Computed values

ordered Sr$_{0.5}$Ca$_{0.5}$F$_2$(01$\bar{1}$5) surface (R$\bar{3}$m), terminated by F over Sr, from the bulk band edges | DFT (r2SCAN) | E$_{vac}$ − E$_{VBM}$: 7.5 eV
2H-MoS$_2$, Se$_{\mathrm{S}}$, at the chemical potential limit most favorable to the defect | r2SCAN+rVV10 with HSE06 band edges | formation energy in the 0 charge state with the Fermi level at the valence band maximum: 0.01 eV